With DFT (PBE), we obtain for WMoN in I-4m2, #119 a calculated bandgap of 0.00 eV.